Calculated properties

Formula  Space group  Theory  Shear modulus μ [GPa]  Young modulus [GPa]
Y6CdIn5  Immm  r²SCAN  28  72
Lu5Ge4  Cmce  r²SCAN  34  89
GdZnGa3  Pm-3m  r²SCAN+rVV10  32  84
Cu3HgI3  C2/m  r²SCAN+rVV10  7  17
SrCaMgBi2  Cmc2_1  r²SCAN+rVV10  24  58
Ta3Nb2Ru  Imma  r²SCAN  65  178
HgGa4Sb4Te  Cm  r²SCAN+rVV10  29  73
BaP2  P21/c  r²SCAN+rVV10  24  60
Y3MgAl2  P-3m1  r²SCAN+rVV10  39  97
GaCrSe3  Pnma  r²SCAN  21  53
α-BaCu2S2  -  r²SCAN  35  91
Hf3Pd4  R-3  r²SCAN  34  96
epsilon-vanadyl phosphate  Cc  r²SCAN  43  103
CuPtTe4  P2/m  r²SCAN+rVV10  30  77
Y2Pd7Al12  P-6  r²SCAN  51  135
TaMo8  I4/mmm  r²SCAN  124  322